DFT results

r2SCAN on HSE06 geometries predicts that an Al–Ta defect pair (Al_Hf–Ta_Hf) in monoclinic hafnium dioxide in P21/c (charge -1, spin 1/2, about C1 symmetry, nucleus: Hf with 7 O at 2.04 to 2.27 Å, 3.45 Å from the atom with the most spin) has an atomic spin population (Voronoi partitioning) of 0.009 electrons.